Formula & Case & Theory & Remark & Summed infrared intensity of their stretches (before the step, field normal to the surface) [km/mol] \\
\hline
($\bar{1}$11) facet of monoclinic HfO$_2$ hydroxylated to 2.3 terminal and 2.3 bridging OH sites per nm² & those unreacted O-H bonds that were held in place (3 per cell) around the step O-H* + ZrCl4 → O-ZrCl3* + HCl, cell covering 1.3 square nanometres & finite-field PBEsol & not checked against measurements; each bond is taken as a local mode & 62 \\